DFT results

amorphous InGaZnO4 (cooled at 270 K/ps), Zn atom (bonded to 4 O at 1.90 to 2.07 Å), defect-free, quenched sample 1 by HSE06 on r2SCAN geometries (remark: such values missed their lab check; a learned potential made the glass) => C_Q (e²qQ/h) of ⁶⁷Zn -25.8 MHz